Task: estimate the hybrid DFT (HSE06) result for Ac₂CeK₃O₆ (C2/m).
Answer: highest Ce on-site moment magnitude within atom-centered spheres 0.94 μ_B

Task: estimate the hybrid DFT (HSE06) result for O₆Pa₂Th (P3̄m1).
Answer: highest Pa on-site moment magnitude within atom-centered spheres 0.79 μ_B